When diffusion of the Sc self-interstitial in bulk Al3Sc is calculated with r2SCAN+rVV10 (remark: the same calculation in r2SCAN missed its lab check; the defect's lowest form includes an antisite, and might come apart; a path might leave an antisite behind), the barrier to migration is 0.80 eV.
When an O atom (neighbours Ga at 1.84 Å (which has 4 O), Ga at 1.88 Å (4 O), In at 2.29 Å (6 O), Zn at 2.39 Å (5 O); 3.27 Å from the defect) at interstitial H (charge -1; as H on metal; nearest metals Ga at 1.5 Å, Zn at 2.3 Å, Ga at 2.5 Å, Ga at 2.9 Å and Zn at 3.0 Å) in non-crystalline InGaZnO<sub>4</sub> is calculated with r2SCAN ΔSCF (remark: not checked against measurements; a learned potential made the glass; the structure isn't a minimum in HSE06; usually not the lowest form at this charge; without the cell's charged background, about 0.2 eV higher per unit of positive charge), the core-electron binding energy shift ΔCEBE of O 1s from the O mean in the defect-free film is 0.24 eV.
When an O atom (bonded to 2 Ga and 1 Zn at 1.81 to 2.01 Å) in amorphous Ga-Zn-O with Ga:Zn = 5:1 (defect-free, quenched sample 2) is calculated with r²SCAN (remark: such values missed their lab check; a learned potential made the glass), the C_Q(¹⁷O) is 4.42 MHz and the EFG tensor asymmetry is 0.47.
When P21/c ZrO<sub>2</sub> with 3.12% of the cations replaced by Zn, charge-balanced by O vacancies at 1.56% site concentration (clamped to the polar phase's (001) plane at -2% biaxial strain, in its own lowest orientation, one quasi-random Zr31ZnO63 cell) is calculated with r2SCAN+rVV10, the average QTAIM atomic charge of Zn is 1.37 e, the average QTAIM atomic charge of Zr is 2.67 e and the average QTAIM atomic charge of O is -1.34 e.